Calculated properties

| compound | space group | theory | energy of mixing from ScCuO2 and InCuO2 in the R-3m structure [meV/atom] |
|---|---|---|---|
| Sc2InCu3O6 | C2/m | DFT (LDA) | 25.16 |